Calculated properties

| formula | space group | theory | volume [A^3/atom] |
|---|---|---|---|
| BeAl2SnP4 | I-4, no. 82 | r²SCAN | 20.3 |